| formula | space group | method | result |
|---|---|---|---|
| tetragonal cobalt iron protactinium oxide CoFePaO₆ | P4₂nm, #102 | r²SCAN+U | μ0M 0.68 T |
| monoclinic titanium chromium boride Ti₃CrB₄ | Pm, #6 | r2SCAN meta-GGA | μ0M 0.076 T; spin polarization of the density of states at the Fermi level -15 % |
| hexagonal scandium palladium antimonide Sc₆PdSb₂ | P-62m, #189 | r2SCAN meta-GGA | μ0M 0.26 T; spin polarization of the density of states at the Fermi level 30 % |
| tetragonal cesium potassium gadolinium fluoride Cs₂KGdF₆ | I4/m, #87 | r2SCAN meta-GGA | μ0M 0.38 T |
| orthorhombic BiCr₂GeO₈ | Cmmm, #65 | r²SCAN+U | μ0M 0.46 T; spin polarization of the density of states at the Fermi level 100 % |
| NpTe | Pm-3m | r²SCAN+rVV10 | μ0M 1.03 T; spin polarization of the density of states at the Fermi level 52 % |
| monoclinic barium platinum nitride Ba₈PtN₂ | C2/m, #12 | r²SCAN+rVV10 | μ0M 0.007 T; spin polarization of the density of states at the Fermi level -6 % |
| tetragonal Fe₄Co₃Rh intermetallic | P4/mmm, #123 | r2SCAN meta-GGA | μ0M 2.30 T; spin polarization of the density of states at the Fermi level -41 % |